First-principles data

1. CoMgSb in F-43m: LDA average DOS within approximately ±0.4 eV of the Fermi level 0.891 states/eV per atom
2. Bi2Ni in C2/m, +0.8% uniaxial strain parallel to [001]: PBEsol atomic volume 23 Å3/atom
3. scandium(III) sulfide in R-3c, +0.8% (11-20) biaxial strain: RS-DDH computed minimum direct energy gap 2.772 eV; vs experimental value: unstrained Sc2S3 (Fddd): band gap 2.78 eV
4. AgCuIn2Te4 in I-4, at 4 GPa: PBE0 computed bandgap energy 1.8 eV
5. CsRbPdH4 in P-4n2: HSE06 computed bandgap energy 4.3 eV
6. AlGaO4Zn in I-4: HISS highest Γ-point phonon frequency of the simulation cell 782.2 1/cm
7. CuGeHfSi in P4/nmm: SevenNet-l3i5 (machine-learned potential) atomic volume 16 Å3/atom
8. In2GaP3 in I-4m2, -2.25% biaxial strain in the (001) plane: r²SCAN strain energy Es 8.658 meV/atom, half-trace of the in-plane stress tensor (compression negative) -2.635 GPa